Simulation summary

At the r2SCAN+rVV10//rev-vdW-DF2 level, the reaction Rh(acac)(CO)2* → Rh(CO)2* + acac* on Rh(211) precovered with 7.9 NH per nm² (1.78 nm² cell, acac: acetylacetonate) (remark: the same calculation in rev-vdW-DF2 missed its lab check on clean surfaces' barriers; DFT didn't follow the whole path; the slab's lower magnetic state isn't used; it binds differently on the clean surface) shows a transition-state destabilization relative to the clean surface, both energies referenced to the gas (positive = less stable) of 3.48 eV.
At the optB88-vdW//rev-vdW-DF2 level, the reaction Ir(acac)3* → Ir(acac)2* + acac* on Ir(111) precovered with 3.7 CO per nm² (1.61 nm² cell, acac: acetylacetonate) (remark: the same calculation in rev-vdW-DF2 missed its lab check on clean surfaces' barriers; the clean surface was searched harder than the layer; DFT didn't follow the whole path; the clean surface's value is doubtful) shows a transition-state destabilization relative to the clean surface, both energies referenced to the gas (positive = less stable) of 0.56 eV.
At the r2SCAN+rVV10//rev-vdW-DF2 level, the reaction Ru(dmbd)(CO)3* → Ru(CO)3* + dmbd* on Ru(10-15) precovered with 5.9 O per nm² (1.69 nm² cell, dmbd: 2,3-dimethylbutadiene) (remark: the same calculation in rev-vdW-DF2 missed its lab check on clean surfaces' barriers; the layer rearranges into a higher form than its reference, and a lower one may exist; the search may have missed a lower arrangement of the layer; a lower path, on which other bonds change too, may exist; the clean surface was searched harder than the layer; DFT didn't follow the whole path; it binds differently on the clean surface) shows a transition-state destabilization relative to the clean surface, both energies referenced to the gas (positive = less stable) of 2.54 eV.
According to optB88-vdW//rev-vdW-DF2, the decomposition of surface-bound MoF6 to surface-bound MoF5 and F on Mo(110) with 10.7 coadsorbed CO per nm² (slab area 1.12 × 10⁻¹⁴ cm² per cell) (remark: the same calculation in rev-vdW-DF2 missed its lab check on clean surfaces' barriers; it binds differently on the clean surface; the clean surface's value is doubtful) has a transition-state destabilization relative to the clean surface, both energies referenced to the gas (positive = less stable) of 2.12 eV.